Within PBEsol ΔSCF on r²SCAN+rVV10 geometries, a surface Si atom (bonded to Si and 4 Ti, and to In of the adsorbate; level with the adsorbate-free surface's top heavy atom) beside reacted InCl3 (split into In (on Si) and 3 × Cl (on Ti)) on bare TiSi2 (001) substrate (C54 phase) (surface concentration Γ = 0.64 nm⁻²) (remark: its lab check passed, but had no case like this; the thin slab distorts; the surface is metastable, as it has a lower form; other products may be lower) is found to have a Si 2p3/2 binding energy (referenced to the Fermi level, calibrated to one measured line) of 99.32 eV and an EB(Si 2p3/2) − EB(substrate Si 2p3/2) of 0.16 eV. an In vacancy near the interface of pseudomorphic In0.5Ga0.5As on InP(001) (2.2 Å deep in In0.5Ga0.5As, measured from interface 1, 4-fold coordinated by As) was studied in TASK (remark: one site in one model; shallow levels aren't counted; a nearby site is lower; a lower state of another sort isn't counted; the defect moves or rebonds away from this site), where its thermodynamically stable charge state for EF at the In0.5Ga0.5As valence band maximum equals 1 e and its favored charge state under n-type-limit conditions, EF = EC of In0.5Ga0.5As equals -3 e.